## AlMe2Cl adsorbed on bare wurtzite ZnO(10-10), coverage 0.75 per nm², intact
rev-vdW-DF2//r²SCAN+rVV10 results
remark: not checked against measurements; at best metastable, as a reacted form is lower in r2SCAN+rVV10
adsorption energy (against half a free [AlMe2Cl]2 molecule): -1.83 eV